DFT results

NiRhPdGa (F-43m, no. 216) by DFT-LDA → mean atomic volume 12.7 Å3/atom